Computed values

## SnCdNaKS<sub>4</sub> in I-4, tetragonal
HSE06 results
remark: doubtful: it includes the strain energy of another functional's geometry
energy of mixing from K2CdSnS4 and Na2CdSnS4 in the I-4 structure: -10.69 meV/atom